Computed values

| Formula | Symmetry | System | Method | net magnetization [μB/atom] |
|---|---|---|---|---|
| rhombohedral Fe3 Ga1 O6 | R3 | (0001)-plane biaxial strain: +1% | DFT-LDA | 0.50 |
| monoclinic Co1 Ni2 Pt3 | C2/m | +1.5% biaxial (001) strain at constant perpendicular cell length | GGA-PBEsol | 0.70 |